According to r2SCAN with HSE06 band edges, an AlCd/a-Al$_{2}$O$_{3}$ gate stack (remark: a learned potential made the glass; doubtful) has a p-type SBH of 4.688 eV.

At the r2SCAN with HSE06 band edges level, crystalline AgTi on amorphous HfSiO4 with 7 O/nm² between them (remark: a learned potential made the glass; doubtful) shows a p-type SBH of 4.507 eV.

According to r2SCAN with HSE06 band edges, a crystalline Ru$_{3}$Be/a-Al$_{2}$O$_{3}$ gate stack, with 4.5 O/nm² at the interface (remark: a learned potential made the glass; doubtful) has a p-type SBH of 3.227 eV.

At the r2SCAN with HSE06 band edges level, a CoSn/a-HfSiO$_{4}$ gate stack (remark: a learned potential made the glass; doubtful) shows a p-type SBH of 4.228 eV.

At the r2SCAN with HSE06 band edges level, a crystalline Ta$_{3}$NbC$_{4}$/a-HfO$_{2}$ gate stack, with 4.5 O/nm² at the interface (remark: a learned potential made the glass; doubtful) shows a p-type SBH of 4.004 eV.

According to r2SCAN with HSE06 band edges, a crystalline Al$_{3}$Mo/a-Al$_{2}$O$_{3}$ gate stack, with 7 O/nm² at the interface (remark: a learned potential made the glass; doubtful) has a p-type SBH of 5.137 eV.

According to r2SCAN with hybrid band edges, the a-Ca$_{0.6}$Hf$_{0.4}$O$_{1.4}$/4H-SiC insulator-semiconductor interface (remark: a learned potential made the glass) has a valence band offset of 4H-SiC with respect to Ca$_{0.6}$Hf$_{0.4}$O$_{1.4}$ of 2.71 eV.

At the r2SCAN with HSE06 band edges level, a W$_{3}$Rh/a-HfO$_{2}$ gate stack (remark: a learned potential made the glass; doubtful) shows a p-type SBH of 3.941 eV.